First-principles data

crystal & symmetry & functional & remark & formation energy per atom [eV per atom] \\
\hline
rutile nickel(IV) oxide & - & RPA@r²SCAN & - & -0.57 \\
LaSeH & P-6m2 & SCAN & - & -1.73 \\
monoclinic Ag2ZnS2 & P2_1/c & vdW-DF & - & -0.35 \\
monoclinic ordered PbMnS0.5Te1.5 & C2/m & r2SCAN & not the ground state & -0.50 \\
monoclinic Mg3HgZn2S6 & Cm & BLYP+D3(BJ) & doubtful: it includes the strain energy of another functional's geometry & -1.24 \\
trigonal ordered TiReS1.5Te2.5 & P3m1 & rVV10 & - & -0.34 \\
monoclinic BaSrZnLaTe4 & P2/m & MS0 & doubtful: it includes the strain energy of another functional's geometry & -1.31 \\
monoclinic Ta2WMo6 & C2/m & MACE-MPA-0 (machine-learned potential) & - & -0.10 \\